CHCHC(O)CHCHCCH* fragmentation step giving CHCHC(O)CHCHC* + CH* on an Mo(110) slab; rev-vdW-DF2 (remark: not checked against measurements); reaction energy for separately adsorbed reactants and products: -0.47 eV
one Fe atom on free-standing monolayer 1H-MoS2 with O in place of both S atoms of one column; HSE06+rVV10 on r²SCAN+rVV10 geometries (remark: the same calculation in r2SCAN+rVV10 missed its lab check); transition-state energy for penetration relative to the free atom: 1.81 eV; transition-state energy for passing through the sheet, relative to an adatom on the pristine sheet: 2.85 eV
H-transfer step from adsorbed CH3C(O)CHCHCHC to the Rh(211) surface, CH3C(O)CHCHCHC* → CH2C(O)CHCHCHC* + H*; optB88-vdW//rev-vdW-DF2 (remark: the same calculation in rev-vdW-DF2 missed its lab check); reaction barrier measured from the adsorbed reactant: 0.83 eV
wurtzite-structure GaN containing 8.33 at.% calcium and 4.17 at.% tantalum relative to total cations, stress-free, one quasi-random Ga42Ca4Ta2N48 cell; LDA (remark: not checked against measurements); kt^2: 3.2 %
amorphous In-Zn-O with In:Zn = 2:1, O atom (neighbours Zn at 2.05 Å (which has 4 O), In at 2.05 Å (5 O), Zn at 2.07 Å (4 O), In at 2.28 Å (5 O); 2.5 Å from the defect) at an O vacancy (charge +2; the missing O was bonded to 1 In and 3 Zn; nearest metals Zn at 2.0 Å, Zn at 2.0 Å, Zn at 2.3 Å, In at 2.7 Å and In at 3.3 Å); r2SCAN (remark: such values missed their lab check; a learned potential made the glass; the sign means little, as η is near 1); NQCC C_Q for ¹⁷O: 2.34 MHz; asymmetry ηQ of the quadrupole coupling tensor: 0.97
HfCl4 adsorbed on fluorinated anatase TiO2(001), with 4.7 terminal F per nm², coverage 0.78 per nm², intact; RPBE-D3//r²SCAN+rVV10 (remark: not checked against measurements; the real surface's reconstruction is left out); adsorption energy E_ads (negative = exothermic): -0.39 eV
Ir(111)-(2×2)-O (θ = 1/4, fcc sites), N atom (bonded to O of the surface) of reacted NF3 (split into NO (with O from the slab, with no bond to the surface) and 3 × F (on Ir)), coverage 0.98 per nm²; RPBE ΔSCF on r²SCAN+rVV10 geometries (remark: not checked against measurements; other products may be lower); EB(N 1s) + Φ(adsorbate-free surface) − EB(N 1s of N bonded to 3 F in gas-phase NF3): -7.89 eV
HfO4Zr (Pc, No. 7), Hf-site Cr, an ordered alloy, in its lowest form at each charge; HSE06 (remark: the supercell may bias an open shell's anisotropy; not checked against measurements); CTL (-1/-2) referenced to the valence band edge, cell volume changed hydrostatically by -1.5%: 4.306 eV; CTL (-1/-2) referenced to the valence band edge, cell volume changed hydrostatically by +1.5%: 4.142 eV; ε(-1/-2) − E_VBM at -2% biaxial (001) strain: 4.298 eV; ε(-1/-2) − E_VBM at +2% biaxial (001) strain: 4.172 eV; CTL (-1/-2) referenced to the valence band edge at -1% strain, uniaxial loading along [100]: 4.207 eV; CTL (-1/-2) referenced to the valence band edge at +1% strain, uniaxial loading along [100]: 4.237 eV